DFT results

Formula  Space group  Case  Theory  min. optical phonon freq. at Γ (imag. as negative) [1/cm]
hcp Pd  -  biaxially strained by +1% in the (10-10) plane  PET-OMAD-S (machine-learned potential)  69.48
Cu-Al compound CuAl3  C2/m  -1.2% axial strain in the [100] direction  EAM (force field)  158.6